Computed values

formula	space group	functional	cell volume per atom [Å3/atom]
orthorhombic Ba4GaSn3	No. 25	DFT-r2SCAN	39.0
tetragonal Sc2TiInC	No. 123	DFT-r2SCAN	17.4
Rb2NpSnSe4	P2/m	r2SCAN+rVV10	31.4
tetragonal AgIn5S8	No. 111	r2SCAN+rVV10	25.1